## low-density amorphous InGaZnO₄ (5.53 g/cm³), O atom (of a hydroxyl; neighbours Ga at 1.91 Å (which has 4 O), Zn at 2.01 Å (4 O), In at 2.41 Å (6 O); H at 0.996 Å; 1.0 Å from the defect) at interstitial H (charge +1; as a hydroxyl; nearest metals Zn at 2.4 Å, Ga at 2.5 Å, Ga at 2.5 Å, In at 2.6 Å and In at 3.0 Å)
LAK ΔSCF on r2SCAN geometries results
remark: a learned potential made the glass; without the cell's charged background, about 0.2 eV higher per unit of positive charge
core-level O 1s binding-energy shift (relative to its element's mean in the defect-free film): 1.98 eV